Calculated properties

| crystal | symmetry | system | functional | remark | effective activation energy at 300 °C of diffusion by the Si antisite-vacancy pair, formation plus migration (along c) [eV] | effective activation energy at 300 °C of diffusion by the Ti antisite-vacancy pair, formation plus migration (along c) [eV] |
|---|---|---|---|---|---|---|
| TiSi | Pnma | 0.2 at.% excess Ti | PBEsol + dilute-defect thermodynamics | the same calculation in r2SCAN missed its lab check on diffusion in compounds; a lower path may exist | 13.35 | 2.93 |